crystal, space group, system, functional, remark, result
In3B2As4Sb, "R3m, no. 160", fixed Ga3B2As4Sb cell, PBEsol+D3(BJ)-ATM, -, theoretical bandgap energy 0.00 eV
MoYO3, "Pnma, no. 62", uniaxial [001] strain of -1.2%, HSE, not the ground state, magnetic moment 0.60 μB per atom
Ti3S3Se2Te, "P3m1, no. 156", fixed Mo3S3Se2Te cell, r2SCAN+D3(BJ), -, theoretical bandgap energy 0.00 eV
θ-Al2O3, "C2/m, no. 12", uniaxial [010] strain of -1%, GGA-PBEsol, -, total energy per atom referenced to zero strain 1.030 meV atom⁻¹; σ_uniaxial (tensile > 0) -3.528 GPa
SnPbHgO2Cl2, Cm, -, MACE-MPA-0 (machine-learned potential), -, mean atomic volume 22.8 Å^3/atom
Cr2LaSi2C, "P4/mmm, no. 123", uniaxial [001] strain of +0.5%, r²SCAN, -, lowest zone-center optical phonon frequency (negative if imaginary) 160.5 1/cm
Hf6CNO, "P312, no. 149", -, HSE, -, mean atomic volume 15.6 Å^3/atom
Pd2RbCs3Te2Se2, "P1, no. 1", -, LDA, doubtful: it includes the strain energy of another functional's geometry, enthalpy of mixing ΔH_mix from the C2 end members Cs3RbPd2Te4 and Cs3RbPd2Se4 13.47 meV atom⁻¹
ScAlN2, Amm2, -, HSE, -, mean atomic volume 9.9 Å^3/atom
CuPt-ordered Ga2AsSb, R3m, "+3% biaxial strain in the (0001) plane, other dimensions held", r²SCAN, -, mean NN distance 2.549 angstrom; shortest bond length from As to its first coordination sphere 2.476 angstrom; longest As–X distance (X = first-shell neighbor) 2.595 angstrom
Al3AgY4, "Pmmm, no. 47", -, HSE, -, N(E) within ~0.2 eV of EF 0.439 states/eV per atom
GaAlSc, "Cmcm, no. 63", -, r²SCAN, -, mean atomic volume 18.1 Å^3/atom